We ran r²SCAN with HSE06 band edges on a Bi vacancy in alpha-Bi₂Mo₃O₁₂ (at (0.09, 0.13, 0.42) on a 4e lattice site) (remark: further charges may be stable) and found that its zero phonon line (electron capture at charge +1) is 2.48 eV, its relaxation energy (electron capture at charge +1) is 1.48 eV, its mean phonon energy (electron capture at charge +1) is 75 meV, its classical barrier to nonradiative capture (electron capture at charge +1) is 0.17 eV, its emission peak if radiative (electron capture at charge +1) is 1.00 eV and its emission width at 300 K (electron capture at charge +1) is 0.83 eV.